r2SCAN meta-GGA run on Ti2GeO6 (P-31m) finished: compression modulus = 248 GPa
r2SCAN meta-GGA run on Eu4Bi2O (I4/mmm) finished: compression modulus = 45 GPa